{"formula": "Li2Mn2OF6", "sg": "P-1", "xc": "r2SCAN+U shifted to the HSE06 gap", "onset of direct absorption at 1 per μm [eV]": 3.66, "calculated onset above band gap [eV]": 0.15, "onset of direct absorption at 10 per μm [eV]": 5.13, "direct absorption at 589 nm [per μm]": 0.00, "efficiency of an ideal solar cell 0.5 μm thick by direct absorption [%]": 0.7}
{"formula": "MgCu5O8", "sg": "F-43m, cubic", "xc": "r2SCAN shifted to the HSE06 gap", "refractive index at long wavelengths": 2.82, "electronic permittivity": 7.95, "refractive index at 589 nm": 3.31, "onset of direct absorption at 1 per μm [eV]": 2.39, "calculated onset above band gap [eV]": 0.23, "onset of direct absorption at 10 per μm [eV]": 2.57}